DFT results

Formula  Symmetry  System  Functional  Result
SbScTe  I4/mmm, tetragonal  -  r2SCAN+rVV10  volume 25.4 Å³/atom
Ag$_4$O$_5$Te  I4/m, tetragonal  -  r2SCAN shifted to the HSE06 gap  refractive index at long wavelengths 2.67; electronic permittivity 7.13; refractive index at 589 nm 2.66; birefringence at long wavelengths 0.009; birefringence at 589 nm 0.612; onset of direct absorption at 1 per μm 1.01 eV
CuPt$_2$Te$_4$  Cmmm, orthorhombic  -  r2SCAN+rVV10  absorption of a small sphere in water (400 to 700 nm) 19 μm²/μm³; absorption of a small sphere in water (700 to 1350 nm) 3.8 μm²/μm³
Fe$_5$O$_{12}$Yb$_3$  Ia$\bar{3}$d, cubic  57Fe Mössbauer effect  r²SCAN  mean isomer shift against α-iron 0.33 mm/s
GdPS$_4$  I4$_1$/acd, tetragonal  -  r2SCAN shifted to the HSE06 gap  refractive index at 589 nm (across c) 2.43; refractive index at 589 nm (along c) 2.49
EuF$_7$Pb  P2$_1$, monoclinic  -  r²SCAN  other spins edge below the valence band top 1.11 eV; other spins edge above the conduction band bottom 1.97 eV
Co$_2$Ni$_9$Pd  P4/mmm, tetragonal  -  r²SCAN  plasma frequency 6.09 eV; rms Fermi velocity 3.81 ×10⁵ m/s; resistivity times mean free path 7.23 ×10⁻¹⁶ Ω m²; lowest plasma frequency 6.07 eV; highest plasma frequency 6.10 eV; resistivity times mean free path along best axis 7.10 ×10⁻¹⁶ Ω m²
In$_3$Pt$_2$Sr  Cmcm, orthorhombic  -  r²SCAN  calculated band gap with spin-orbit coupling 0.00 eV
Ca$_2$Mg$_6$Zn  C2/m, monoclinic  -  r²SCAN  formation energy -0.05 eV/atom
BaGe$_2$P$_2$  P4$_2$mc, tetragonal  -  r²SCAN  distance to the next valence band 0.51 eV
As$_2$CaCuNi  I$\bar{4}$m2, tetragonal  -  r²SCAN  bulk modulus 89 GPa
Mn2Co2Ir2AlSi  P-4m2  -  r²SCAN  quadrupole coupling size (Al) 0.464 MHz; highest NQR line (Al) 0.139 MHz; field gradient Vzz (Si) 0.15 ×10²¹ V/m²; field gradient's asymmetry (Si) 0.00
Ho$_4$S$_4$Te$_3$  C2/m, monoclinic  -  r2SCAN+rVV10  mean Bader basin volume (Ho) 15.8 Å³; mean Bader basin volume (Te) 40.6 Å³; mean Bader basin volume (S) 27.7 Å³
trigonal Tm2DyN3  P-3m1  -  r²SCAN  nearest neighbours (Tm–N) 2.40 Å; nearest neighbours (Dy–N) 2.43 Å
CeGdI$_2$O$_2$  P4mm, tetragonal  -  HSE06  calculated least direct gap 3.60 eV
Co$_6$Fe$_5$Rh  Cmmm, orthorhombic  -  r²SCAN  electrons per atom (filled shells, Fe 3d) 6.6; band centre from the Fermi level (filled shells, Fe 3d) -3.42 eV; electrons per atom (filled shells, Co 3d) 7.7; band centre from the Fermi level (filled shells, Co 3d) -2.93 eV; electrons per atom (filled shells, Rh 4d) 8.4; band centre from the Fermi level (filled shells, Rh 4d) -3.43 eV